Calculated properties

amorphous InGaZnO4 (cooled at 3 K/ps), O atom (neighbours Ga at 1.96 Å (which has 4 O), In at 2.09 Å (5 O), In at 2.17 Å (5 O), Zn at 2.25 Å (5 O); 1.8 Å from the defect) at an O vacancy (charge +2; the missing O was bonded to 2 In and 1 Ga; nearest metals In at 2.0 Å, Ga at 2.1 Å, Ga at 2.5 Å, In at 2.7 Å and Ga at 3.3 Å), 1 eV broadening, energy scale calibrated to ZnO's measured peak | r2SCAN with half a core hole (remark: such values missed their lab check; a learned potential made the glass) | leading-edge position of the O K-edge XAS at σ_abs = 0.25 Mb 531.76 eV | O K-edge XAS intensity-weighted average energy (IWAE, 528–548 eV) 538.68 eV | photon energy of the 1st of 2 absorption maxima at the oxygen K edge 533.5 eV | O K-edge photoabsorption peak location (no. 2 of 2) 541.0 eV